crystal & case & theory & remark & result \\
\hline
amorphous InGaZnO$_{4}$ generated with a cooling rate of 3 K/ps & Zn atom (bonded to 4 O; 3.88 Å from the defect) at an O vacancy holding one H (charge +1; as H on metal; the missing O was bonded to 1 Ga and 3 Zn; nearest metals Ga at 1.8 Å, Zn at 1.9 Å, Zn at 2.9 Å, Zn at 3.1 Å and Ga at 3.3 Å) & r2SCAN & such values missed their lab check; a learned potential made the glass; includes a lasting rearrangement of the glass & nuclear quadrupole coupling constant C_Q of ⁶⁷Zn 19.3 MHz; η$_{Q}$ 0.49 \\
dried amorphous SiO$_{2}$ with strained, exposed Si sites, 1.4 free OH/nm² and adsorbed N$_{2}$ & intact molecule, surface coverage 0.69 nm^-2 & r2SCAN+rVV10 & this method missed its lab check; one small patch, and a learned potential made the glass; the surface is metastable, as it has a lower form & electronic adsorption energy ΔE$_{ads}$, exothermic negative -0.20 eV \\